## breakdown of Mo(CO)3 already adsorbed on molybdenum (321) into Mo(CO)2* and CO*
rev-vdW-DF2 results
transition-state Mo–C bond length for the bond being broken: 3.01 Å
ν$_{imag}$ of the transition state (magnitude, slab frozen): 48 cm⁻¹
net adsorbate charge at the transition state from Bader analysis: -3.06 e
zero-point energy contribution to the forward activation barrier: -0.01 eV